Compound & Space group & Method & Shear modulus [GPa] & Young's modulus [GPa] & Poisson ratio & Density [g/cm³] & Hydrostatic bulk modulus [GPa] & Universal anisotropy index \\
\hline
CaVSeO6 & P-31c & r2SCAN & 54.7 & 143 & 0.30 & 4.15 & 108 & 1.4 \\